| crystal | space group | system | method | result |
|---|---|---|---|---|
| Ba2Y2Sn2O | I4/mmm | cell parameters taken from Ba2Y2Ge2O | DFT (r2SCAN) | mean nearest-neighbour distance 2.792 Å; average of the 4 shortest interatomic distances from the Sn site 3.173 Å |
| Sr2CoSbO6 | I4/m | cell parameters taken from Sr2CoBiO6 | DFT (PBEsol) | mean nearest-neighbour distance 2.124 Å; average of the 6 shortest interatomic distances from the Sb site 2.008 Å |